Computed values

1. amorphous SiO2 with 2.1 OSiMe3 and 2.1 OH per nm², one impact of a neutral 25 eV Ar atom, incident along the normal, aimed at a point 0.1 Å from the highest Si atom, on a line that passes 1.55 Å from H 1.8 Å above the top and 1.67 Å from H 1.9 Å above the top, slab at 0 K, depths below the host's highest atom, negative above it: r²SCAN molecular dynamics (remark: one trajectory, not a mean; a learned potential made the glass) depth of the incident particle at 49.1 fs -1.43 Å, depth of the incident particle at 72.6 fs -1.97 Å, depth of the incident particle at 94.1 fs -2.50 Å, depth of the incident particle at 115.6 fs -3.04 Å